Calculated properties

Ti2CN in I41/amd, Sc migration by the vacancy mechanism, an ordered alloy, on Ti's site, paired with a vacancy of Ti
functional: r2SCAN
remark: this method missed its lab check; diffusion in real samples may be far faster
activation energy of diffusion with equilibrium vacancies (against bulk Ti): 10.17 eV

gas-phase dissociation CoCp(py) → Co(py) + Cp, py: pyridine
functional: B2GP-PLYP-D3(BJ)//ωB97X-D3(BJ)
remark: not checked against measurements
bond dissociation energy at 0 K: 4.03 eV

adsorbed CH3CH(CH3)CH3 on Al/Ru-terminated RuAl(110)
functional: optB88-vdW//rev-vdW-DF2
remark: the same calculation in rev-vdW-DF2 missed its lab check
adsorption energy (negative if bound): -0.65 eV
formation energy (against CH4(g) and H2(g)): 1.25 eV

pre-reactive complex of the abstraction Ga(C2H5)3 + Cl → Ga(C2H4)(C2H5)2 + HCl in the gas phase, doublet spin state
functional: PW6B95-D3(BJ)//ωB97X-D3(BJ)
remark: not checked against measurements
enthalpy at 298 K relative to the separated reactants: -214.4 kJ/mol

bond cleavage in HCOOH* to yield COOH* and H* on Ru(10-15) with an acetylacetonate adlayer of 1.8 ligands nm⁻², 1.69 nm² cell, acac: acetylacetonate
functional: optB88-vdW//rev-vdW-DF2
remark: not checked against measurements
reaction energy (each species adsorbed separately): -0.63 eV

O-deficient, N-doped tetragonal Hf0.5Zr0.5O2 (P42/nmc) with 3.12% N on anion sites and 1.56% compensating vacancies on O sites, epitaxially strained to the (111) plane of the polar phase at 0% biaxial strain, in its own lowest-energy orientation, single Hf16Zr16O61N2 SQS
functional: r²SCAN+rVV10
remark: not checked against measurements
mean optical permittivity: 5.03

zinc-blende GaP, Co incorporated on the Ga sublattice, net spin moment: 2 μB for charge 0, 3 μB for charge -1
functional: r2SCAN
remark: depends on the cell's size; from an extrapolated curve; such barriers missed their lab check, and real ones can be far lower
classical capture barrier from the configuration-coordinate curves (hole capture at charge -1): 0.10 eV

dissociation of adsorbed MoO2Br2 into adsorbed MoO2Br and Br on the H-covered, Si-terminated Mo3Si(110) surface (14.8 H nm⁻²), slab area 1.35 × 10⁻¹⁴ cm² per cell
functional: harmonic transition-state theory on RPBE//rev-vdW-DF2
remark: the layer rearranges into a higher form than its reference, and a lower one may exist; the barrier may be too high, as the path starts above the reactants' lowest state; may be too fast, as any rise to the separated fragments isn't counted
log10 of the forward rate constant in s⁻¹ (200 °C): 1.0
log10 of the forward rate constant in s⁻¹ (300 °C): 3.1
log10 of the forward rate constant in s⁻¹ (400 °C): 4.6

Mo2C in Pbcn, K migration by the vacancy mechanism, on Mo's site, paired with a vacancy of Mo, axes a < c < b
functional: optB86b-vdW on r²SCAN geometries
remark: not checked against measurements
solute-vacancy binding energy (positive if they attract): 2.44 eV

gas-phase dissociative ionization e⁻ + MgCp(NHtBu) → MgCp + NHtBu⁺ (rearranged) + 2 e⁻
functional: PBE0-D3(BJ)//ωB97X-D3(BJ)
remark: not checked against measurements
thermochemical threshold energy at 0 K: 8.05 eV

bare W(110), ordered monolayer of the amine C6H7N (R-NH2 → RNH2*, R = phenyl), 3.54 molecules per nm², 1 per cell
functional: rev-vdW-DF2
remark: this kind of calculation missed its lab check; a ring has leant over, and binds through its carbons
monolayer thickness (from the uncoated surface's top atom to the molecules', not counting H): 4.1 Å

hydroxylated m-HfO2(-111) with 2.3 terminal OH, 2.3 bridging OH and 2.3 H2O per nm², N atom (bonded to 2 C and Hf, and to Hf of the surface) of intact adsorbed Hf(NMe2)4, areal coverage of 0.76 per square nanometer
functional: HSE06 ΔSCF on r²SCAN+rVV10 geometries
remark: not checked against measurements; at best metastable, as a reacted form is lower; a bond of the surface opens
core-level N 1s binding-energy shift (relative to N bonded to 2 C and Hf in gaseous Hf(NMe2)4): 0.04 eV

Pt diffusion along the Σ5 (210)[001] symmetric tilt grain boundary in fcc Rh
functional: r2SCAN
remark: this method missed its lab check
activation energy including any defect formation (along [001]): 2.38 eV
activation energy including any defect formation (along [1-20]): 2.58 eV
activation energy in the easiest direction minus the bulk's: -1.22 eV
activation energy in the easiest direction minus the bulk's, plus the segregation energy: -1.51 eV

amorphous mixed oxide of indium, gallium and zinc in the atomic proportions 2:1:3, O atom (bonded to 2 In and 2 Zn at 2.01 to 2.24 Å), defect-free, melt-quenched sample 3
functional: LAK on r²SCAN geometries
remark: such values missed their lab check; a learned potential made the glass
quadrupole coupling C_Q of ¹⁷O: 2.98 MHz

cubic O3Y2 in No. 206, complex of H in an interstitial position and Si incorporated on the Y sublattice, charge 0, C3 symmetry, atom: the defect's Si, with 1 H and 3 O as neighbours
functional: r2SCAN
remark: the structure may be metastable in r2SCAN
on-site force constant (stiffest axis, with all other atoms held): 37.6 eV/Å²
on-site force constant (middle axis, with all other atoms held): 34.6 eV/Å²
on-site force constant (softest axis, with all other atoms held): 34.5 eV/Å²

thermal ALD of TiSi2 on Si/Ti-terminated C54-TiSi2(131) (axes a < b < c) from Ti(N(CH3)2)4, then SiH3Cl, doses: 10 Pa for 2 s then 100 Pa for 10 s, with 5 s purges
functional: a mean-field microkinetic model on r²SCAN+rVV10//rev-vdW-DF2 (worse than guessing on published processes)
remark: this model missed its lab check; the model has no sink for the precursor's carbon, so any that stays limits growth; saturation is unsure, as dense layers rebuild the surface; no growth of TiSi2, with solid SiC favoured; that may be false, as this functional puts deposition too far uphill; not yet steady
net Si growth per cycle (300 °C): 0.023 atoms/nm²
net Ti growth per cycle (300 °C): 0.012 atoms/nm²

rutile TiO2 in P42/mnm, Al on Ti's site next to Mg on Ti's site, charge 0, spin 1/2, about C1 symmetry, nucleus: Ti with 6 O at 1.80 to 2.11 Å, 3.93 Å from the atom with the most spin
functional: PBEsol on HSE06 geometries
remark: a lower, rearranged state exists; the sign means little, as η is near 1
quadrupole coupling eQVzz/h of ⁴⁷Ti: -19.6 MHz

the product complex of the gas-phase silylation Co(Me-amd)2 + SiH4 → Co(Me-amd)(SiH3) + HMe-amd, quartet; HMe-amd: N,N'-dimethylacetamidine, Me-amd: N,N'-dimethylacetamidinate
functional: PW6B95-D3(BJ)//ωB97X-D3(BJ)
remark: not checked against measurements
enthalpy at 298 K relative to the separated reactants: 3.4 kJ/mol

TiN in Fm-3m, V on Ti's site, rich limits set by the pure elements or spontaneous vacancies, ignoring other compounds
functional: PBEsol on r²SCAN geometries
remark: not checked against measurements
solution energy (Ti-rich, V from bulk V): 0.40 eV
solution energy (N-rich, V from bulk V): -2.13 eV

first reaction intermediate as water cleaves the Si-N bond of Si(NH2)3-NH2 (a Si₃N₄ cluster model) in aqueous solution, 4 further explicit waters, in pure water, associative path; at this point: adduct
functional: B3LYP-D4/C-PCM
Si-N distance (bond to the leaving group): 1.755 Å
Si-O distance (new bond): 1.748 Å
angle between the new bond and the bond to the leaving group: 91 degrees

zirconium nitride (ZrN) in No. 225, Ca diffusion via vacancies, Zr-site substitutional–vacancy pair, vacancy also on the Zr site
functional: PBEsol on r²SCAN geometries
remark: not checked against measurements
solute-vacancy binding energy (positive if they attract): 0.03 eV

hydroxylated wurtzite ZnO(10-10) with 3.0 terminal OH, 3.0 bridging OH and 3.0 H2O per nm², surface O atom (bonded to H and Zn, and to B of the adsorbate; donating an H bond to O; level with the adsorbate-free surface's top heavy atom) beside the adsorbed product of the step O-H* + BCl3 → O-BCl2* + HCl, areal coverage of 0.75 per square nanometer
functional: HSE06 ΔSCF on r²SCAN+rVV10 geometries
remark: its lab check passed, but had no case like this; the product may have lower forms
core-level O 1s binding energy (from the vacuum level of the adsorbate-free surface, calibrated to one measured line): 537.90 eV
core-level O 1s binding-energy shift (relative to the substrate's own line): 2.95 eV

amorphous mixed oxide of indium, gallium and zinc in the atomic proportions 1:2:1, O atom (bonded to 1 In, 1 Ga and 1 Zn; 2.78 Å from the defect) at interstitial H (charge -1; as H on metal; nearest metals Ga at 1.6 Å, Zn at 2.6 Å, Ga at 2.8 Å, Zn at 2.9 Å and In at 3.0 Å)
functional: LAK on r²SCAN geometries
remark: such values missed their lab check; a learned potential made the glass; usually not the lowest form at this charge; includes a lasting rearrangement of the glass
quadrupole coupling C_Q of ¹⁷O: 4.64 MHz

amorphous mixed oxide of indium, gallium and zinc in the atomic proportions 10:1:1, O atom (bonded to 1 In, 1 Ga and 1 Zn; to 3 In and 1 Zn without the defect; 2.58 Å from the defect) at an O vacancy (charge +2; the missing O was bonded to 2 In and 1 Ga; nearest metals Ga at 1.3 Å, In at 2.4 Å, In at 2.5 Å, Zn at 2.9 Å and In at 3.3 Å)
functional: r2SCAN
remark: such values missed their lab check; a learned potential made the glass; includes a lasting rearrangement of the glass
quadrupole coupling C_Q of ¹⁷O: 5.83 MHz
field-gradient asymmetry η: 0.33